First-principles data

HSE run on ordered In0.25Al0.75P (P-43m), Mo replacing In, chemically ordered alloy finished: closest molybdenum–phosphorus distance, charge state +1 = 2.38 Å, magnitude of the Mo displacement from its lattice site for defect charge +1 = 0.02 Å, closest molybdenum–phosphorus distance, charge state 0 = 2.42 Å, magnitude of the Mo displacement from its lattice site for defect charge 0 = 0.08 Å, closest molybdenum–phosphorus distance, charge state -1 = 2.46 Å, magnitude of the Mo displacement from its lattice site for defect charge -1 = 0.01 Å